First-principles data

According to DFT (r2SCAN), FeCsI<sub>2</sub>Br [No. 12] (spins 120° spiral) has a magnetic moment per atom of 0.00 μ_B/atom.

According to MACE-MPA-0 (machine-learned potential), CrRu2Ir6 [C2/m] (+1.6% biaxial strain in the (001) plane) has an atomic volume of 14.4 A^3/atom.

According to PBE+U, Li5Fe2Cr5O12 [C2] has an atomic volume of 9.4 A^3/atom.

According to optB86b-vdW, NiCo [No. 221] has an atomic volume of 10.7 A^3/atom.

At the DFT-PBEsol level, SnBa<sub>4</sub>Ge<sub>3</sub>O<sub>12</sub> [No. 1] (-1% biaxial strain in the (001) plane) shows an electron effective mass m* of 0.52 m_0.

According to PET-OMAD-S (machine-learned potential), TaHf<sub>2</sub>Cu<sub>6</sub>As<sub>6</sub> [No. 162] (-1.5% biaxial strain in the (11-20) plane) has a strain-induced change in total energy of 3.552 meV/atom and an average in-plane stress (tensile positive) of -2.401 GPa.

At the DFT-PBEsol level, MgTi2O4 [Fd-3m] (-1.2% biaxial strain in the (111) plane) shows an atomic volume of 10.6 A^3/atom.

According to MACE-MPA-0 (machine-learned potential), AlGaZn<sub>2</sub> [No. 51] has a formation energy of 0.03 eV per atom.

At the MACE-MPA-0 (machine-learned potential) level, FePd<sub>4</sub>Mg<sub>5</sub> [No. 123] (remark: doubtful: it relaxed to a cell whose proportions differ from the given one's by over 8%) shows a lowest optical phonon frequency at Γ (imaginary shown as negative) of 59.59 1/cm.

At the DFT-PBEsol level, AlIn<sub>7</sub>Sb<sub>8</sub> [No. 25] (-4.5% uniaxial strain along [001], other dimensions held) (remark: doubtful: a control may not isolate what it is meant to, or may not be quite as described) shows a density of states N(E) averaged over approximately E<sub>F</sub> ± 0.4 eV of 0.417 states/eV per atom, a strain-induced change in total energy of 15.50 meV/atom and a uniaxial stress (tension positive) of -6.401 GPa.

At the DFT (r2SCAN) level, Ag<sub>4</sub>LuYO<sub>8</sub> [No. 82] shows a density of states N(E) averaged over approximately E<sub>F</sub> ± 0.4 eV of 0.519 states/eV per atom.

At the MACE-MPA-0 (machine-learned potential) level, RuZr<sub>6</sub>Se [No. 2] (remark: without LO-TO splitting) shows a highest optical phonon frequency at Γ of 278 1/cm.

According to PET-OMat-S (machine-learned potential), Ni5Te8 [C2/m] has a formation energy of -0.22 eV per atom.

According to DFT (r2SCAN), Y3TiO [Pm-3m] (on the lattice of Y3ZrO) has an average nearest-neighbour interatomic distance of 2.623 Å and an average distance from the Ti site to its 12 nearest neighbors of 3.425 Å.

At the SevenNet-l3i5 (machine-learned potential) level, Zn4SeSTe2 [I-4] shows an arithmetic mean of the Voigt and Reuss shear moduli of 19.90 GPa, an E<sub>Hill</sub> of 53.10 GPa, an elastic constant C<sub>11</sub> of 71.27 GPa, an elastic constant C<sub>12</sub> of 46.51 GPa, an elastic constant C<sub>13</sub> of 45.46 GPa and an elastic constant C<sub>33</sub> of 63.89 GPa.

According to DFT (r2SCAN), Lu<sub>3</sub>O [No. 167] (on the lattice of Y3O) has an average nearest-neighbour interatomic distance of 2.452 Å and an average distance from the Lu site to its 2 nearest neighbors of 2.452 Å.

At the DFT (LDA) level, KCNS [No. 57] (+3% uniaxial strain along [100]) shows a strain-induced change in total energy of 1.436 meV/atom and a uniaxial stress (tension positive) of 0.836 GPa.

According to DFT-PBEsol, PbSnGe<sub>3</sub>Si [No. 8] (Cm order with 57% unlike pairs) (remark: doubtful: it relaxed to a cell whose proportions differ from the given one's by over 8%) has a formation energy of 0.17 eV per atom.

At the hybrid DFT (HSE06) level, Mo<sub>4</sub>TaNb<sub>3</sub> [No. 123] shows a density of states N(E) averaged over approximately E<sub>F</sub> ± 0.2 eV of 0.557 states/eV per atom, an arithmetic mean of the Voigt and Reuss shear moduli of 67.30 GPa, an E<sub>Hill</sub> of 184.5 GPa, an elastic constant C<sub>11</sub> of 408.0 GPa, an elastic constant C<sub>12</sub> of 158.7 GPa and an elastic constant C<sub>13</sub> of 148.6 GPa.

At the DFT (r2SCAN) level, AgCuHgGeS4 [I-4] shows a theoretical band gap of 0.27 eV.

According to PET-OMAD-S (machine-learned potential), Sn<sub>6</sub>CuLa<sub>2</sub> [No. 38] (+3% biaxial strain in the (001) plane, other dimensions held) has a strain-induced change in total energy of 18.49 meV/atom and an average in-plane stress (tensile positive) of 3.520 GPa.

According to PET-OMat-S+D3(BJ) (machine-learned potential), Ga8Te5Se3 [Pm] (Pm order with 36% unlike pairs) has a bulk modulus of 27 GPa.

According to DFT (LDA), C<sub>6</sub>H<sub>8</sub>N<sub>8</sub>O<sub>8</sub> [No. 12] (at 3 GPa) has a theoretical band gap of 0.83 eV.

At the PET-OMAD-S (machine-learned potential) level, SnIn<sub>2</sub>Au<sub>2</sub> [No. 164] shows a lowest optical phonon frequency at Γ (imaginary shown as negative) of 48.66 1/cm.